* O vacancy with added 2 F near the interface of orthorhombic Hf0.5Zr0.5O2(100) on amorphous SiO2, 0.3 Å deep in the o-phase Hf0.5Zr0.5O2, relative to interface 1: TASK (remark: one site in one model; shallow levels aren't counted) stable charge q for EF at the VBM of orthorhombic Hf0.5Zr0.5O2 1 e, favoured charge state with the Fermi level at the conduction band edge of orthorhombic Hf0.5Zr0.5O2 0.00 e